DFT results

LAK on r²SCAN geometries run on amorphous Ga2O3 (a-Ga2O3), Ga atom (bonded to 4 O; 2.65 Å from the defect) at interstitial H (charge +1; as a hydroxyl; nearest metals Ga at 2.4 Å, Ga at 2.5 Å, Ga at 2.6 Å, Ga at 2.6 Å and Ga at 2.7 Å) (remark: such values missed their lab check; a learned potential made the glass) finished: quadrupole coupling C_Q of ⁷¹Ga = 38.0 MHz
r2SCAN run on amorphous In-Ga-Zn-O (In:Ga:Zn = 4:2:3), Ga atom (bonded to 4 O at 1.85 to 1.92 Å) (the lower in coupling of 2 such), no defects, quench #2 (remark: such values missed their lab check; a learned potential made the glass) finished: quadrupole coupling C_Q of ⁷¹Ga = -20.7 MHz, field-gradient asymmetry η = 0.28
HSE06 on r²SCAN geometries run on amorphous In-Ga-Zn-O (In:Ga:Zn = 1:3:6), Ga atom (bonded to 4 O; to 5 O without the defect; 3.58 Å from the defect) at interstitial H (charge -1; as a hydroxyl; nearest metals Zn at 2.4 Å, Zn at 2.5 Å, Ga at 2.8 Å, Ga at 2.9 Å and Zn at 2.9 Å) (remark: such values missed their lab check; a learned potential made the glass; it may ionize in a larger cell; metals trap two of the electrons, and in HSE06 such forms are almost never as stable as charge +1; the sign means little, as η is near 1) finished: quadrupole coupling C_Q of ⁷¹Ga = 25.2 MHz
r2SCAN run on low-density a-InGaZnO4 model with ρ = 5.24 g·cm⁻³, Ga atom (bonded to 4 O; 3.53 Å from the defect) at an O vacancy holding one H (charge -1; as H on metal; the missing O was bonded to 2 In and 2 Zn; nearest metals In at 1.5 Å, In at 2.1 Å, Zn at 2.5 Å, Zn at 2.6 Å and Ga at 3.9 Å) (remark: such values missed their lab check; a learned potential made the glass; metals trap two of the electrons, and in HSE06 such forms are almost never as stable as charge +1) finished: quadrupole coupling C_Q of ⁷¹Ga = 17.0 MHz, field-gradient asymmetry η = 0.31
LAK on r²SCAN geometries run on amorphous In-Ga-Zn-O (In:Ga:Zn = 1:4:1), Ga atom (bonded to 5 O; 3.64 Å from the defect) at an O vacancy holding one H (charge -1; as H on metal; the missing O was bonded to 3 Ga; nearest metals Ga at 1.8 Å, Ga at 2.2 Å, Ga at 2.4 Å, Ga at 2.8 Å and Zn at 3.2 Å) (remark: such values missed their lab check; a learned potential made the glass; it may ionize in a larger cell; metals trap two of the electrons, and in HSE06 such forms are almost never as stable as charge +1) finished: quadrupole coupling C_Q of ⁷¹Ga = 7.0 MHz
HSE06 on r²SCAN geometries run on amorphous In-Ga-Zn-O (In:Ga:Zn = 1:1:2), Ga atom (bonded to 5 O; to 4 O without the defect; 3.75 Å from the defect) at an O vacancy (charge +2; the missing O was bonded to 2 Ga and 1 Zn; nearest metals Zn at 1.9 Å, Ga at 2.2 Å, Zn at 2.5 Å, Zn at 2.6 Å and Ga at 2.9 Å) (remark: such values missed their lab check; a learned potential made the glass; includes a lasting rearrangement of the glass) finished: quadrupole coupling C_Q of ⁷¹Ga = 18.0 MHz
r2SCAN run on amorphous In-Ga-Zn-O (In:Ga:Zn = 1:1:4), Ga atom (bonded to 4 O; 3.85 Å from the defect) at an O vacancy holding one H (charge +1; as H on metal; the missing O was bonded to 1 In and 3 Zn; nearest metals Zn at 1.7 Å, Zn at 1.9 Å, In at 2.2 Å, Zn at 2.5 Å and Ga at 3.6 Å) (remark: such values missed their lab check; a learned potential made the glass) finished: quadrupole coupling C_Q of ⁷¹Ga = -16.9 MHz, field-gradient asymmetry η = 0.66
LAK on r²SCAN geometries run on amorphous In-Ga-Zn-O (In:Ga:Zn = 2:2:1), Ga atom (bonded to 4 O at 1.84 to 1.89 Å) (the higher in coupling of 2 such), no defects, quench #4 (remark: such values missed their lab check; a learned potential made the glass) finished: quadrupole coupling C_Q of ⁷¹Ga = 11.6 MHz
r²SCAN with semicore states run on In-Ga-O in the amorphous phase (In:Ga at. ratio 1:2), Ga atom (bonded to 5 O at 1.83 to 2.19 Å), no defects, quench #1 (remark: such values missed their lab check; a learned potential made the glass) finished: quadrupole coupling C_Q of ⁷¹Ga = 14.6 MHz
HSE06 on r²SCAN geometries run on In-Ga-O in the amorphous phase (In:Ga at. ratio 1:1), Ga atom (bonded to 5 O; 3.22 Å from the defect) at an O vacancy holding two H (charge 0; as two H on metals; the missing O was bonded to 1 In and 2 Ga; nearest metals Ga at 1.9 Å, Ga at 2.0 Å, In at 2.2 Å, In at 3.2 Å and Ga at 3.2 Å) (remark: such values missed their lab check; a learned potential made the glass; the sign means little, as η is near 1) finished: quadrupole coupling C_Q of ⁷¹Ga = -19.6 MHz
HSE06 on r²SCAN geometries run on amorphous In-Ga-Zn-O (In:Ga:Zn = 4:1:1), Ga atom (bonded to 5 O; 2.65 Å from the defect) at interstitial H (charge +1; as a hydroxyl; nearest metals Zn at 2.3 Å, In at 2.6 Å, Ga at 2.7 Å, In at 2.7 Å and In at 2.9 Å) (remark: such values missed their lab check; a learned potential made the glass; includes a lasting rearrangement of the glass) finished: quadrupole coupling C_Q of ⁷¹Ga = -10.3 MHz
LAK on r²SCAN geometries run on amorphous In-Ga-Zn oxide (In:Ga:Zn = 1:3:2), Ga atom (bonded to 4 O; 3.26 Å from the defect) at an O vacancy (charge 0; the missing O was bonded to 3 Ga; nearest metals Ga at 1.4 Å, Ga at 1.6 Å, Ga at 3.3 Å, Zn at 3.3 Å and Zn at 3.3 Å) (remark: such values missed their lab check; a learned potential made the glass) finished: quadrupole coupling C_Q of ⁷¹Ga = -9.7 MHz